DFT results

r²SCAN run on Mg3Rh4Al (Im-3m), (110) surface finished: surface energy per unit area = 1.8 J m⁻²
r²SCAN run on titanium oxide Ti3O4 (I4/mmm), wavelength: 633, thickness: 10 finished: minimum ħω_p over polarizations = 2.28 eV, plasma frequency anisotropy ωp,mid/ωp,max along the principal axes = 1, optical transmission window width above the lowest-energy plasmon = 1.44 eV, 633 nm reflectivity = 88 %, localized surface plasmon resonance quality factor −ε1/ε2 at 633 nm = 2.61, perceptual lightness L* = 94
HSE06 run on AgAlTeS (Cc) finished: calculated lowest direct bandgap = 2.40 eV, mass per unit volume = 4.75 g/cc, E_hull (compound itself excluded from the hull) = 41 meV/atom
r²SCAN run on Tm-Cd-Pb compound Tm2CdPb3 (Cmmm) finished: compression modulus = 60 GPa
r²SCAN run on Zr-Cu-In compound Zr4Cu2In5 (P2/m), (10-2) face finished: surface energy per unit area = 1.3 J m⁻²
r²SCAN run on barium copper nitride BaCuN (C2/c) finished: heat of formation = -0.5 eV atom⁻¹
HSE06, with r2SCAN's spin-orbit correction run on SiSe (Cmc2_1) finished: calculated energy gap of the photodiode's absorbing layer = 1.00 eV
r²SCAN run on magnesium zinc beryllium oxide MgZn2BeO4 (Pmn2_1) finished: compression modulus = 158 GPa
r²SCAN run on scandium copper germanide Sc3CuGe3 (C2/m) finished: volume = 18 Å3/atom
r²SCAN run on Ce-Pd-Hg compound CePdHg (P-62m) (remark: the magnetic order is undecided) finished: net spin moment = 0.4 μB/atom
r²SCAN run on strontium aluminum oxide SrAl4O7 (C2/c) finished: κ_lat along the highest-conductivity axis (T = 300 K, r²SCAN) = 10.96 W m⁻¹ K⁻¹
Boltzmann equation in r2SCAN run on calcium bismuth selenide CaBi2Se4 (Pnma), temperature: 300 finished: mean phonon thermal conductivity at room temperature calculated with the r2SCAN functional = 0.65 W m⁻¹ K⁻¹, lowest directional κL at room temperature (r2SCAN, phonon BTE) = 0.51 W m⁻¹ K⁻¹, r2SCAN Boltzmann-transport lattice thermal conductivity anisotropy (highest/lowest direction) at room temperature = 1.78, average relative linewidth ⟨Γ/ω⟩ at room temperature from the r2SCAN phonon Boltzmann equation = 6.84 %, fractional contribution of intermode tunnelling to κph at room temperature from the phonon Boltzmann equation in r2SCAN = 42.05 %
r2SCAN+rVV10 run on KTlGeS3 (C2/m) finished: compression modulus = 21 GPa
r²SCAN run on Ga2AlAsTe3 (P1) finished: net spin moment = 0.0 μB/atom
r²SCAN run on GdMgSn (I4/mmm), (001) surface finished: electron work function = 3.1 eV
at 0 K, r2SCAN run on potassium lithium zinc oxide KLiZn3O4 (Cm) finished: largest clamped electro-optic coefficient = 4.56 pm/V, clamped (n³r/ε)_max with ε along the field = 2.54 pm/V, maximum n³r (clamped) = 30.4 pm/V